DFT results

Task: estimate the HSE06 result for BeHg2Zn2Se5 (I-4m2, #119) (uniaxial [100] strain of +2.4%).
Answer: frequency of the lowest Γ-point optical mode (negative values denote imaginary frequencies) 27.18 1/cm

Task: estimate the LC-ωPBE result for Al5P4Sb (I-4m2, #119).
Answer: computed smallest valence-to-conduction band gap at the same k-point 5.866 eV

Task: estimate the r2SCAN result for Cs3Ga3Sb2AsH3 (R3, #146).
Answer: electron effective mass 0.09 m0

Q: What does r2SCAN give for Li2CaCd2Te4 (C2/m, #12)?
A: The volume is 31.3 Å3/atom.

Q: What does r²SCAN+D3(BJ)-ATM give for Ti3Nb3Pt2 (Pmm2, #25)?
A: The enthalpy of formation is -0.62 eV per atom.

Task: estimate the rVV10 result for WMo2STe2Se3 (Cm, #8) (remark: doubtful).
Answer: electron effective mass 0.65 m0

Task: estimate the vdW-DF2 result for CsKCd2AsP (C2/m, #12) (remark: doubtful: it includes the strain energy of another functional's geometry).
Answer: enthalpy of formation -0.50 eV per atom

Q: What does PET-OMAD-S (machine-learned potential) give for Ti2NbAl5 (Pmmm, #47)?
A: The enthalpy of formation is -0.40 eV per atom.

Q: What does LDA give for Ti4GaC2S (P-6m2)?
A: The volume is 12.4 Å3/atom.

Q: What does PBEsol give for AgAlSnS4 (I-4, #82)?
A: The isotropic shear modulus μ (Hill approximation) is 17.06 GPa, the E_Hill is 43.94 GPa, the elastic constant C11 is 48.75 GPa, the elastic constant C12 is 21.26 GPa and the elastic constant C13 is 30.66 GPa.

Q: What does BEEF-vdW give for Ta5MoN6 (P-62m, #189)?
A: The volume is 10.9 Å3/atom.

Task: estimate the PBEsol result for Mg4Zn4S5Se3 (R3m, #160).
Answer: direction-averaged hole mass mh (harmonic mean) 0.430 m0, isotropic shear modulus μ (Hill approximation) 21.69 GPa, E_Hill 58.23 GPa, elastic constant C11 94.04 GPa and elastic constant C12 47.48 GPa